First-principles data

With DFT-PBEsol, we obtain for Ba₂Y₂Ge₂O in #139 a calculated bandgap of 0.0 eV.
Calculations on a neutral strontium vacancy (V_Sr) in sodium strontium orthoborate in #14 (48-atom cell, from the pure elements) with DFT-HSE06 (remark: doubtful: it includes the strain energy of another functional's geometry) yield a defect formation energy of 9.6 eV.